CaY2S3 (P-3m1) | r²SCAN | average Bader charge of Ca: 1.47 e | average Bader charge of Y: 1.74 e | average Bader charge of S: -1.65 e
barium indium fluoride (BaInF₅) (C2/c) | r²SCAN | mh* (⊥ bc plane): 0.82 m_e | c-axis hole effective mass: 8.7 m_e | mh* (∥ b): 19 m_e
Fr3Mn2O8 (R-3m) | r2SCAN+U | maximum ρλ over the transport axes: 143 ×10⁻¹⁶ Ω m² | current spin polarisation P: 100 %
PdIn₄ intermetallic (P4/mmm) | r²SCAN | mean atomic volume: 24.7 Å^3/atom